According to Stillinger-Weber (force field), Cd3ZnTe4 [R3m] has a shear modulus (Hill average) of 20.01 GPa, a Young's modulus (Hill average) of 52.38 GPa, an elastic constant C11 of 77.79 GPa, an elastic constant C12 of 33.38 GPa, an elastic constant C13 of 29.01 GPa and an elastic constant C33 of 73.58 GPa.
According to AM05, AgInGeO4 [I-4] has a mean electron mass of 0.27 electron masses.
According to PET-MAD-S 1.6 (machine-learned potential), In₂AlP₂Sb [P3̄m1] has a bulk modulus of 71 GPa.
According to PBEsol, HfNb₂Mo [Cmmm] (remark: doubtful: the k-mesh, or the interpolation on it, may be too coarse) has a lattice constant a of 4.551 Å and a lattice constant b of 4.561 Å.